Computed values

MgBeMn2Te4 in Cm (uniaxial strain ε = +3% along [010]) was studied in GW (G₀W₀@r2SCAN), where its calculated E_gap equals 3.07 eV.
CuCdGe2As4 in I-4 ((001) biaxial strain, ε = +1.2%) was studied in hybrid DFT (HSE06) (remark: doubtful: the average over energy may be far from the value at the Fermi level itself, and can even change the other way), where its DOS near E_F (about ±0.2 eV) equals 0.419 states/eV per atom.
Within SCAN, K3BP2 in C2/c (remark: doubtful: it includes the strain energy of another functional's geometry) is found to have an E_f of -0.54 eV atom⁻¹.
ordered Mg0.5Cd0.5Cl in P63/mmc was studied in optB86b-vdW, where its energy difference ΔE with respect to the R-3m phase equals 0.03 meV atom⁻¹.